DFT results

Task: estimate the DFT (PBEsol) result for IrRh4Al5 in P4/m, no. 83.
Answer: bulk modulus 219 GPa

Task: estimate the DFT (PBEsol) result for BaP2O6 in P-31m, no. 162.
Answer: bulk modulus 145 GPa

Task: estimate the optPBE-vdW result for In3Ga2As4Sb in R3m, no. 160.
Answer: bulk modulus 46 GPa

Q: What does LDA+U give for PdO2 in P-3m1, no. 164 (remark: doubtful: it relaxed to a cell whose proportions differ from the given one's by over 8%)?
A: The bulk modulus is 111 GPa.

Q: What does PET-OMat-S (machine-learned potential) give for CGe13 in I-4m2, no. 119?
A: The bulk modulus is 62 GPa.

Q: What does PET-OMat-S+D3(BJ) (machine-learned potential) give for InSe3 in P1?
A: The bulk modulus is 21 GPa.

Q: What does DFT (LDA) give for Rb2AuCuSe2 in C2/m?
A: The bulk modulus is 24 GPa.

Q: What does PET-OMAD-S (machine-learned potential) give for Cu6MgAl in P-6m2, no. 187?
A: The bulk modulus is 119 GPa.

Task: estimate the PET-OMAD-S (machine-learned potential) result for Y4CuIr3 in Im-3m, no. 229.
Answer: bulk modulus 118 GPa

Task: estimate the DFT (PBEsol) result for Rb2CaCl2I2 in I4/mmm.
Answer: bulk modulus 17 GPa

Q: What does SevenNet-0 (machine-learned potential) give for Mg4SSeTe2 in Cm?
A: The bulk modulus is 40 GPa.

Task: estimate the DFT (PBEsol) result for NaAg2BiBr3Cl3 in P1, no. 1.
Answer: bulk modulus 20 GPa